compound, space group, case, theory, remark, result
monoclinic SnTiHf2Te6S2, P2/m, -, SOGGA, doubtful: it includes the strain energy of another functional's geometry, "E_mix (ref. Hf2TiSnS8 and Hf2TiSnTe8, both P2/m) 1.922 meV atom⁻¹"
hexagonal Zn3Ta, P63/mmc, "Mn_Ta (site 2 of 2), site fraction 1/12", r2SCAN, -, "unit cell dimension a 5.510 Å; lattice constant c 8.895 Å; ⟨d_NN⟩ (dopant site, 12-fold coordination) 2.708 Å; lattice volume change on a per-atom basis -0.349 %"
(010) orthorhombic perovskite bismuth indate surface, Pna21, thickness t = 5.6 Å, r²SCAN+D3(BJ), -, ionization energy 5.37 eV
rhombohedral CoIr2Ru2, R3m, -, r2SCAN, doubtful, average volume per atom 13.4 Å3/atom
(010) orthorhombic Ga4InAs4Sb surface, Imm2, thickness t = 8.3 Å, HSE06, -, calculated E_g^dir 1.329 eV
Al6P3AsSb2, Pm, "neutral P-on-Al antisite (site 5 of 6), 24-atom cell", PBEsol0, -, calculated maximum gap around the Fermi energy 0.880 eV; calculated E_LUMO − E_HOMO 0.880 eV
monoclinic Ca6S5, C2/m, -, r2SCAN, -, unit cell dimension a 6.955 Å; b-axis lattice constant 12.05 Å; lattice constant c 6.956 Å
(100) orthorhombic Hg4CdS2Se3 surface, Imm2, thickness t = 8.5 Å, HSE06, -, ionization energy 6.00 eV
rhombohedral W2Ta2O11, R-3m, "vanadium-for-tantalum substitution, site fraction 1/4", r²SCAN+rVV10, -, calculated maximum gap around the Fermi energy 1.701 eV; calculated E_LUMO − E_HOMO 1.701 eV
(10-11) rhombohedral Pt6ScMg8 surface, R-3, thickness t = 12.3 Å, optB88-vdW, -, work function φ 3.85 eV
rhombohedral Zr2Al4C5, R-3m, "As_Al (site 2 of 2), site fraction 1/12", LDA, -, DOS near E_F (about ±0.4 eV) 0.113 states/eV per atom
orthorhombic magnesium germanium nitride, Pna21, "vanadium-for-germanium substitution, site fraction 1/8", r2SCAN, -, substitution energy E_sub -1.18 eV
(101) tetragonal Nb2Si surface, I4/mcm, thickness t = 5.9 Å, PBEsol, -, DOS near E_F (about ±0.2 eV) 0.883 states/eV per atom
(110) orthorhombic Ni2MgH3 surface, Cmce, thickness t = 6.0 Å, r²SCAN+rVV10, -, work function φ 4.06 eV
orthorhombic SrKBrI2, Cmcm, "neutral Sr_I, pure-element reservoirs, 30-atom supercell", PET-OMat-S+D3(BJ) (machine-learned potential), -, formation enthalpy 5.17 eV
tetragonal Ni2Mn, I41/amd, -, MACE-MPA-0 (machine-learned potential), -, incompressibility 160 GPa
orthorhombic AuLi7N2, Cmmm, "Si_N, site fraction 1/12", HSE06, doubtful, total spin magnetic moment of the cell 0.250 Bohr magnetons; largest on-site spin moment 0.021 Bohr magnetons
orthorhombic GaLi3Cs2O4, Ibam, "Mn_Li (site 2 of 2), site fraction 1/12", RS-DDH, "doubtful: the moment doesn't fit the electron count, so bands are partly filled on this k-mesh", calculated maximum gap around the Fermi energy 3.313 eV; calculated E_LUMO − E_HOMO 0.000 eV; total spin magnetic moment of the cell 4.5 Bohr magnetons; largest on-site spin moment 4.038 Bohr magnetons
orthorhombic VTi2Si3, Amm2, -, r²SCAN+D3(BJ)-ATM, -, DOS near E_F (about ±0.4 eV) 0.588 states/eV per atom
(11-20) trigonal Sn2Zr4CN surface, P-3m1, thickness t = 6.6 Å, PBEsol, -, calculated band gap 0.00 eV
rhombohedral AlIn2ScN4, R3m, "Zn_Al, site fraction 1/4", HSE06, -, calculated maximum gap around the Fermi energy 2.088 eV; calculated E_LUMO − E_HOMO 0.000 eV; total spin magnetic moment of the cell 1 Bohr magnetons; largest on-site spin moment 0.212 Bohr magnetons
delafossite AgInO2, R-3m, "Rh substituting for Ag, 1 in 7", r²SCAN+rVV10, -, substitution energy E_sub 1.51 eV
Ni5Sb2, P-1, "Au substituting for Ni (site 3 of 4), 1 in 20", r2SCAN, doubtful: a label or description may not fit the structure that was computed, lattice constant c 7.063 Å
monoclinic YLiI4, P2/m, -, rev-vdW-DF2, -, average volume per atom 37.0 Å3/atom